Computed values

With a mean-field microkinetic model on optB88-vdW//rev-vdW-DF2 (worse than guessing on published processes), we obtain for thermal atomic layer deposition of copper on the Cu(111) surface using [Cu(iPr-amd)]2 followed by CH$_{3}$CH(CH$_{3}$)OH (doses: 10 Pa for 2 s then 100 Pa for 10 s, with 5 s purges, iPr-amd: N,N'-diisopropylacetamidinate) (remark: this model missed its lab check; the precursor already loosens a ligand as it lands; the model has no sink for the precursor's carbon, so any that stays limits growth; unlimited, CVD-like growth from an endless supply of gas, with solid C favoured) a net Cu growth per cycle (400 °C) of 55000 atoms/nm².